Computed values

Q: What does HSE06 on r2SCAN geometries give for AlSb:C (F-43m, [C] = 1.1×10²¹ cm⁻³, 6.25% of the Sb sublattice) (periodically repeated neutral impurity, at the pure host's r2SCAN+rVV10 lattice constants, SOC not included) (remark: not checked against measurements)?
A: The hole Fermi energy (Ev − EF) with the acceptors replaced by host atoms and their holes compensated by jellium is 0.280 eV.

Task: estimate the DFT (r2SCAN) result for Al-site-doped AlSb (F-43m) with 5.4×10²⁰ Be atoms per cm³ (3.12% of that sublattice) (periodically repeated neutral impurity, at the pure host's r2SCAN+rVV10 lattice constants, SOC not included) (remark: not checked against measurements).
Answer: EF depth below EV (undoped host in the RBA, same hole density p) 0.174 eV and electronic density of states at EF from the undoped band structure, held rigid with the same number of valence band holes 4.7e+21 per eV per cm³